{"compound": "reaction Rh(EtCp)(chd)* → Rh(cyclo[CH2CHCHCHCHCH])(EtCp)* + H* on Rh(211)", "system": "chd: 1,3-cyclohexadiene", "method": "harmonic transition-state theory on r²SCAN+rVV10//rev-vdW-DF2", "remark": "the same calculation in rev-vdW-DF2 missed its lab check on barriers; an adsorbate's ring lies on the surface, and has nearly left its metal; the slab's lower magnetic state isn't used; further bonds break past the saddle", "log10 of the rate constant of the forward reaction in s⁻¹ at 200 °C": 8.7, "log10 of the rate constant of the forward reaction in s⁻¹ at 300 °C": 9.5, "log10 of the rate constant of the forward reaction in s⁻¹ at 400 °C": 10.1}